Simulation summary

mBEEF gives ordered Hf1.5Zr0.5N (C2/m, monoclinic) a DOS near EF (about ±0.4 eV) of 0.646 states/eV per atom. r2SCAN+rVV10 predicts that the Fe-Co-Pt-Ni compound FeCoPt3Ni4 (Cm, monoclinic) has a DOS near EF (about ±0.4 eV) of 0.774 states/eV per atom, a spin polarization around the Fermi energy of -61.70 % and a maximum local spin moment of 3.274 Bohr magnetons.